Mo4Se7Te [Cm], +1% uniaxial strain along [001] by GFN1-xTB (tight binding) -> electron effective mass m* 0.83 m_0
Ga$_{2}$Al$_{2}$BP$_{5}$ [#160], -1.5% uniaxial deformation along [11$\bar{2}$0] by r²SCAN -> electron effective mass m* 0.22 m_0
MgNiO$_{2}$ [#166], +1.2% biaxial strain parallel to (0001) by PW91 -> electron effective mass m* 1.87 m_0
Mo1 O5 P1 [P4/n, tetragonal] by PBEsol (remark: doubtful) -> electron effective mass m* 1.32 m_0
W$_{2}$Mo$_{2}$SeTe$_{7}$ [#156] by GLLB-SC (remark: doubtful) -> electron effective mass m* 0.59 m_0
CsLiTa$_{2}$O$_{6}$ [#38] by WC -> electron effective mass m* 0.60 m_0
Ga$_{5}$PAs$_{4}$ [#160], +1% biaxial strain parallel to (0001) by r2SCAN+D3(BJ) -> electron effective mass m* 0.04 m_0
LiCaBr$_{3}$ [#221] by PBEsol -> electron effective mass m* 0.45 m_0